DFT results

TiBeSi (Imma), spin-orbit: if heavy by DFT (r2SCAN) → phonon-limited resistivity at 300 K along the most conductive direction (r2SCAN, with any spin-orbit correction) 16.54 uOhm cm, ratio of worst-direction to best-direction resistivity in r2SCAN, after any SOC correction 1.62, Ziman resistivity ρe-ph at T = 77 K (r²SCAN plus SOC correction, if any) 1.12 uOhm cm, temperature coefficient of the phonon-limited resistivity at 300 K 0.444 % per K, r2SCAN Drude scattering time τ of electrons at 300 K, including any SOC correction 43.9 fs, plasma frequency ωp (r²SCAN, with any spin-orbit correction) 2.26 eV
LiCaZn3Al4 (P4/mmm), spin-orbit: if heavy by DFT (r2SCAN) → phonon-limited resistivity at 300 K along the most conductive direction (r2SCAN, with any spin-orbit correction) 13.98 uOhm cm, ratio of worst-direction to best-direction resistivity in r2SCAN, after any SOC correction 2.03, Ziman resistivity ρe-ph at T = 77 K (r²SCAN plus SOC correction, if any) 2.45 uOhm cm, temperature coefficient of the phonon-limited resistivity at 300 K (r2SCAN, with any spin-orbit correction) 0.374 % per K, r2SCAN Drude scattering time τ of electrons at 300 K, including any SOC correction 11.0 fs, plasma frequency ωp (r²SCAN, with any spin-orbit correction) 5.15 eV
MoTcAlB2 (Cmcm), spin-orbit: if heavy by DFT (r2SCAN) → phonon-limited resistivity at 300 K along the most conductive direction (r2SCAN, with any spin-orbit correction) 18.26 uOhm cm, ratio of worst-direction to best-direction resistivity in r2SCAN, after any SOC correction 3.86, electron-phonon resistivity at 77 K in the Ziman approximation 3.26 uOhm cm, temperature coefficient of the phonon-limited resistivity at 300 K (r2SCAN, with any spin-orbit correction) 0.421 % per K, r2SCAN Drude scattering time τ of electrons at 300 K, including any SOC correction 15.5 fs, plasma frequency ωp (r²SCAN, with any spin-orbit correction) 3.08 eV
Li3Co4Si8 (Pm-3m), spin-orbit: if heavy by DFT (r2SCAN) → phonon-limited resistivity at 300 K along the most conductive direction (r2SCAN, with any spin-orbit correction) 9.62 uOhm cm, ratio of worst-direction to best-direction resistivity in r2SCAN, after any SOC correction 1.00, Ziman resistivity ρe-ph at T = 77 K (r²SCAN plus SOC correction, if any) 0.85 uOhm cm, temperature coefficient of the phonon-limited resistivity at 300 K (r2SCAN, with any spin-orbit correction) 0.416 % per K, r2SCAN Drude scattering time τ of electrons at 300 K, including any SOC correction 29.4 fs, plasma frequency ωp (r²SCAN, with any spin-orbit correction) 4.16 eV
Mg2Cu3Zn (R-3m), spin-orbit: if heavy by DFT (r2SCAN) → phonon-limited resistivity at 300 K along the most conductive direction (r2SCAN, with any spin-orbit correction) 4.10 uOhm cm, ratio of worst-direction to best-direction resistivity in r2SCAN, after any SOC correction 1.30, electron-phonon resistivity at 77 K in the Ziman approximation 0.71 uOhm cm, temperature coefficient of the phonon-limited resistivity at 300 K (r2SCAN, with any spin-orbit correction) 0.366 % per K, r2SCAN Drude scattering time τ of electrons at 300 K, including any SOC correction 17.4 fs, plasma frequency ωp (r²SCAN, with any spin-orbit correction) 7.62 eV
Y2Zn16In (R3m) by DFT (r2SCAN) → phonon-limited resistivity at 300 K along the most conductive direction (r2SCAN, with any spin-orbit correction) 13.29 uOhm cm
Ti3SiN2 (P63/mmc), spin-orbit: if heavy by DFT (r2SCAN) → phonon-limited resistivity at 300 K along the most conductive direction (r2SCAN, with any spin-orbit correction) 49.36 uOhm cm, ratio of worst-direction to best-direction resistivity in r2SCAN, after any SOC correction 1.24, Ziman resistivity ρe-ph at T = 77 K (r²SCAN plus SOC correction, if any) 3.96 uOhm cm, temperature coefficient of the phonon-limited resistivity at 300 K (r2SCAN, with any spin-orbit correction) 0.447 % per K, Drude scattering time τ at 300 K 9.2 fs, r2SCAN plasma frequency 3.17 eV
C11b molybdenum digermanide, spin-orbit: if heavy by DFT (r2SCAN) → phonon-limited resistivity at 300 K along the most conductive direction (r2SCAN, with any spin-orbit correction) 19.92 uOhm cm, ratio of worst-direction to best-direction resistivity in r2SCAN, after any SOC correction 1.66, Ziman resistivity ρe-ph at T = 77 K (r²SCAN plus SOC correction, if any) 2.87 uOhm cm, temperature coefficient of the phonon-limited resistivity at 300 K (r2SCAN, with any spin-orbit correction) 0.384 % per K, r2SCAN Drude scattering time τ of electrons at 300 K, including any SOC correction 38.6 fs, plasma frequency ωp (r²SCAN, with any spin-orbit correction) 2.16 eV
Sc4N3 (C2/m), spin-orbit: if heavy by DFT (r2SCAN) → phonon-limited resistivity at 300 K along the most conductive direction (r2SCAN, with any spin-orbit correction) 14.24 uOhm cm, ratio of worst-direction to best-direction resistivity in r2SCAN, after any SOC correction 5.41, electron-phonon resistivity at 77 K in the Ziman approximation 1.11 uOhm cm, temperature coefficient of the phonon-limited resistivity at 300 K (r2SCAN, with any spin-orbit correction) 0.486 % per K, r2SCAN Drude scattering time τ of electrons at 300 K, including any SOC correction 25.8 fs, plasma frequency ωp (r²SCAN, with any spin-orbit correction) 2.66 eV
ordered ScGa0.4Al2.6 (P4/m), spin-orbit: if heavy by DFT (r2SCAN) → phonon-limited resistivity at 300 K along the most conductive direction (r2SCAN, with any spin-orbit correction) 7.78 uOhm cm, ratio of worst-direction to best-direction resistivity in r2SCAN, after any SOC correction 1.03, electron-phonon resistivity at 77 K in the Ziman approximation 0.68 uOhm cm, temperature coefficient of the phonon-limited resistivity at 300 K (r2SCAN, with any spin-orbit correction) 0.404 % per K, r2SCAN Drude scattering time τ of electrons at 300 K, including any SOC correction 20.8 fs, plasma frequency ωp (r²SCAN, with any spin-orbit correction) 5.45 eV
V4C3 (Cmmm) by DFT (r2SCAN) → phonon-limited resistivity at 300 K along the most conductive direction (r2SCAN, with any spin-orbit correction) 20.30 uOhm cm
ZrTi4InGaC3 (R3m), spin-orbit: if heavy by DFT (r2SCAN) → phonon-limited resistivity at 300 K along the most conductive direction (r2SCAN, with any spin-orbit correction) 11.54 uOhm cm, ratio of worst-direction to best-direction resistivity in r2SCAN, after any SOC correction 11.29, Ziman resistivity ρe-ph at T = 77 K (r²SCAN plus SOC correction, if any) 1.84 uOhm cm, temperature coefficient of the phonon-limited resistivity at 300 K (r2SCAN, with any spin-orbit correction) 0.421 % per K, r2SCAN Drude scattering time τ of electrons at 300 K, including any SOC correction 24.8 fs, plasma frequency ωp (r²SCAN, with any spin-orbit correction) 3.45 eV
MAX-phase V2GaC, spin-orbit: if heavy by DFT (r2SCAN) → phonon-limited resistivity at 300 K along the most conductive direction (r2SCAN, with any spin-orbit correction) 17.50 uOhm cm, ratio of worst-direction to best-direction resistivity in r2SCAN, after any SOC correction 2.46, Ziman resistivity ρe-ph at T = 77 K (r²SCAN plus SOC correction, if any) 1.72 uOhm cm, temperature coefficient of the phonon-limited resistivity at 300 K (r2SCAN, with any spin-orbit correction) 0.437 % per K, r2SCAN Drude scattering time τ of electrons at 300 K, including any SOC correction 14.0 fs, plasma frequency ωp (r²SCAN, with any spin-orbit correction) 4.00 eV
SrCu2Si2 (I4/mmm), spin-orbit: if heavy by DFT (r2SCAN) → phonon-limited resistivity at 300 K along the most conductive direction (r2SCAN, with any spin-orbit correction) 7.76 uOhm cm, ratio of worst-direction to best-direction resistivity in r2SCAN, after any SOC correction 1.52, Ziman resistivity ρe-ph at T = 77 K (r²SCAN plus SOC correction, if any) 1.32 uOhm cm, temperature coefficient of the phonon-limited resistivity at 300 K (r2SCAN, with any spin-orbit correction) 0.384 % per K, r2SCAN Drude scattering time τ of electrons at 300 K, including any SOC correction 14.3 fs, plasma frequency ωp (r²SCAN, with any spin-orbit correction) 5.83 eV
ScZrN (P-6m2) by DFT (r2SCAN) → phonon-limited resistivity at 300 K along the most conductive direction (r2SCAN, with any spin-orbit correction) 36.27 uOhm cm
Sr7LaO8 (Fm-3m), spin-orbit: if heavy by DFT (r2SCAN) → phonon-limited resistivity at 300 K along the most conductive direction (r2SCAN, with any spin-orbit correction) 37.39 uOhm cm, ratio of worst-direction to best-direction resistivity in r2SCAN, after any SOC correction 1.00, Ziman resistivity ρe-ph at T = 77 K (r²SCAN plus SOC correction, if any) 3.13 uOhm cm, temperature coefficient of the phonon-limited resistivity at 300 K 0.410 % per K, r2SCAN Drude scattering time τ of electrons at 300 K, including any SOC correction 16.3 fs, plasma frequency ωp (r²SCAN, with any spin-orbit correction) 2.83 eV
LiTi4N4 (I4/m), spin-orbit: if heavy by DFT (r2SCAN) → phonon-limited resistivity at 300 K along the most conductive direction (r2SCAN, with any spin-orbit correction) 13.22 uOhm cm, ratio of worst-direction to best-direction resistivity in r2SCAN, after any SOC correction 2.31, electron-phonon resistivity at 77 K in the Ziman approximation 0.86 uOhm cm, temperature coefficient of the phonon-limited resistivity at 300 K (r2SCAN, with any spin-orbit correction) 0.498 % per K, r2SCAN Drude scattering time τ of electrons at 300 K, including any SOC correction 11.5 fs, plasma frequency ωp (r²SCAN, with any spin-orbit correction) 4.48 eV
Ti3N (R-3c), spin-orbit: if heavy by DFT (r2SCAN) → phonon-limited resistivity at 300 K along the most conductive direction (r2SCAN, with any spin-orbit correction) 53.91 uOhm cm, ratio of worst-direction to best-direction resistivity in r2SCAN, after any SOC correction 2.00, electron-phonon resistivity at 77 K in the Ziman approximation 7.65 uOhm cm, temperature coefficient of the phonon-limited resistivity at 300 K (r2SCAN, with any spin-orbit correction) 0.407 % per K, r2SCAN Drude scattering time τ of electrons at 300 K, including any SOC correction 7.8 fs, plasma frequency ωp (r²SCAN, with any spin-orbit correction) 2.79 eV
Ti2NbB6 (P6/mmm), spin-orbit: if heavy by DFT (r2SCAN) → phonon-limited resistivity at 300 K along the most conductive direction (r2SCAN, with any spin-orbit correction) 6.70 uOhm cm, ratio of worst-direction to best-direction resistivity in r2SCAN, after any SOC correction 1.10, electron-phonon resistivity at 77 K in the Ziman approximation 0.29 uOhm cm, temperature coefficient of the phonon-limited resistivity at 300 K (r2SCAN, with any spin-orbit correction) 0.513 % per K, r2SCAN Drude scattering time τ of electrons at 300 K, including any SOC correction 20.2 fs, plasma frequency ωp (r²SCAN, with any spin-orbit correction) 5.92 eV
Zr2BN (Cmcm) by DFT (r2SCAN) → phonon-limited resistivity at 300 K along the most conductive direction (r2SCAN, with any spin-orbit correction) 25.67 uOhm cm
ScTiN2 (C2/m) by DFT (r2SCAN) → phonon-limited resistivity at 300 K along the most conductive direction (r2SCAN, with any spin-orbit correction) 15.74 uOhm cm
Sc3ZnH4 (P4/mmm), spin-orbit: if heavy by DFT (r2SCAN) → phonon-limited resistivity at 300 K along the most conductive direction (r2SCAN, with any spin-orbit correction) 20.20 uOhm cm, ratio of worst-direction to best-direction resistivity in r2SCAN, after any SOC correction 1.19, Ziman resistivity ρe-ph at T = 77 K (r²SCAN plus SOC correction, if any) 2.79 uOhm cm, temperature coefficient of the phonon-limited resistivity at 300 K 0.395 % per K, r2SCAN Drude scattering time τ of electrons at 300 K, including any SOC correction 11.9 fs, plasma frequency ωp (r²SCAN, with any spin-orbit correction) 4.38 eV
Nb2GeSi2As (P4mm), spin-orbit: if heavy by DFT (r2SCAN) → phonon-limited resistivity at 300 K along the most conductive direction (r2SCAN, with any spin-orbit correction) 18.07 uOhm cm, ratio of worst-direction to best-direction resistivity in r2SCAN, after any SOC correction 3.52, Ziman resistivity ρe-ph at T = 77 K (r²SCAN plus SOC correction, if any) 2.50 uOhm cm, temperature coefficient of the phonon-limited resistivity at 300 K (r2SCAN, with any spin-orbit correction) 0.394 % per K, r2SCAN Drude scattering time τ of electrons at 300 K, including any SOC correction 19.4 fs, plasma frequency ωp (r²SCAN, with any spin-orbit correction) 3.26 eV
TiAlGe (Cmcm), spin-orbit: if heavy by DFT (r2SCAN) → phonon-limited resistivity at 300 K along the most conductive direction (r2SCAN, with any spin-orbit correction) 11.44 uOhm cm, ratio of worst-direction to best-direction resistivity in r2SCAN, after any SOC correction 2.66, electron-phonon resistivity at 77 K in the Ziman approximation 1.85 uOhm cm, temperature coefficient of the phonon-limited resistivity at 300 K (r2SCAN, with any spin-orbit correction) 0.391 % per K, r2SCAN Drude scattering time τ of electrons at 300 K, including any SOC correction 14.6 fs, plasma frequency ωp (r²SCAN, with any spin-orbit correction) 4.33 eV
YRu2GeC (Cmcm), spin-orbit: if heavy by DFT (r2SCAN) → phonon-limited resistivity at 300 K along the most conductive direction (r2SCAN, with any spin-orbit correction) 35.44 uOhm cm, ratio of worst-direction to best-direction resistivity in r2SCAN, after any SOC correction 1.70, Ziman resistivity ρe-ph at T = 77 K (r²SCAN plus SOC correction, if any) 6.59 uOhm cm, temperature coefficient of the phonon-limited resistivity at 300 K (r2SCAN, with any spin-orbit correction) 0.382 % per K, r2SCAN Drude scattering time τ of electrons at 300 K, including any SOC correction 9.5 fs, plasma frequency ωp (r²SCAN, with any spin-orbit correction) 3.38 eV
Pd2AgCd (I4/mmm), spin-orbit: if heavy by DFT (r2SCAN) → phonon-limited resistivity at 300 K along the most conductive direction (r2SCAN, with any spin-orbit correction) 1.72 uOhm cm, ratio of worst-direction to best-direction resistivity in r2SCAN, after any SOC correction 1.44, Ziman resistivity ρe-ph at T = 77 K (r²SCAN plus SOC correction, if any) 0.41 uOhm cm, temperature coefficient of the phonon-limited resistivity at 300 K (r2SCAN, with any spin-orbit correction) 0.350 % per K, Drude scattering time τ at 300 K 49.7 fs, r2SCAN plasma frequency 6.74 eV
NiCuAl4 (P4/mmm), spin-orbit: if heavy by DFT (r2SCAN) → phonon-limited resistivity at 300 K along the most conductive direction (r2SCAN, with any spin-orbit correction) 4.85 uOhm cm, ratio of worst-direction to best-direction resistivity in r2SCAN, after any SOC correction 1.13, Ziman resistivity ρe-ph at T = 77 K (r²SCAN plus SOC correction, if any) 0.49 uOhm cm, temperature coefficient of the phonon-limited resistivity at 300 K (r2SCAN, with any spin-orbit correction) 0.399 % per K, r2SCAN Drude scattering time τ of electrons at 300 K, including any SOC correction 15.5 fs, plasma frequency ωp (r²SCAN, with any spin-orbit correction) 7.92 eV
ZrSiSe (P4/nmm), spin-orbit: if heavy by DFT (r2SCAN) → phonon-limited resistivity at 300 K along the most conductive direction (r2SCAN, with any spin-orbit correction) 15.27 uOhm cm, ratio of worst-direction to best-direction resistivity in r2SCAN, after any SOC correction 3.84, electron-phonon resistivity at 77 K in the Ziman approximation 2.00 uOhm cm, temperature coefficient of the phonon-limited resistivity at 300 K (r2SCAN, with any spin-orbit correction) 0.401 % per K, r2SCAN Drude scattering time τ of electrons at 300 K, including any SOC correction 58.0 fs, plasma frequency ωp (r²SCAN, with any spin-orbit correction) 2.04 eV
Ni2BeAl (Fm-3m), spin-orbit: if heavy by DFT (r2SCAN) → phonon-limited resistivity at 300 K along the most conductive direction (r2SCAN, with any spin-orbit correction) 6.32 uOhm cm, ratio of worst-direction to best-direction resistivity in r2SCAN, after any SOC correction 1.00, Ziman resistivity ρe-ph at T = 77 K (r²SCAN plus SOC correction, if any) 0.86 uOhm cm, temperature coefficient of the phonon-limited resistivity at 300 K (r2SCAN, with any spin-orbit correction) 0.386 % per K, r2SCAN Drude scattering time τ of electrons at 300 K, including any SOC correction 14.5 fs, plasma frequency ωp (r²SCAN, with any spin-orbit correction) 7.32 eV
YZnSi (P-6m2), spin-orbit: if heavy by DFT (r2SCAN) → phonon-limited resistivity at 300 K along the most conductive direction (r2SCAN, with any spin-orbit correction) 19.80 uOhm cm, ratio of worst-direction to best-direction resistivity in r2SCAN, after any SOC correction 1.79, Ziman resistivity ρe-ph at T = 77 K (r²SCAN plus SOC correction, if any) 3.69 uOhm cm, temperature coefficient of the phonon-limited resistivity at 300 K (r2SCAN, with any spin-orbit correction) 0.365 % per K, r2SCAN Drude scattering time τ of electrons at 300 K, including any SOC correction 10.5 fs, plasma frequency ωp (r²SCAN, with any spin-orbit correction) 4.48 eV
Sc2B2Se (R-3m), spin-orbit: if heavy by DFT (r2SCAN) → phonon-limited resistivity at 300 K along the most conductive direction (r2SCAN, with any spin-orbit correction) 24.00 uOhm cm, ratio of worst-direction to best-direction resistivity in r2SCAN, after any SOC correction 1.31, electron-phonon resistivity at 77 K in the Ziman approximation 1.20 uOhm cm, temperature coefficient of the phonon-limited resistivity at 300 K (r2SCAN, with any spin-orbit correction) 0.494 % per K, r2SCAN Drude scattering time τ of electrons at 300 K, including any SOC correction 15.8 fs, plasma frequency ωp (r²SCAN, with any spin-orbit correction) 3.45 eV
TiSiAs (P4/nmm), spin-orbit: if heavy by DFT (r2SCAN) → phonon-limited resistivity at 300 K along the most conductive direction (r2SCAN, with any spin-orbit correction) 16.45 uOhm cm, ratio of worst-direction to best-direction resistivity in r2SCAN, after any SOC correction 4.66, Ziman resistivity ρe-ph at T = 77 K (r²SCAN plus SOC correction, if any) 2.58 uOhm cm, temperature coefficient of the phonon-limited resistivity at 300 K (r2SCAN, with any spin-orbit correction) 0.389 % per K, Drude scattering time τ at 300 K 10.1 fs, r2SCAN plasma frequency 4.66 eV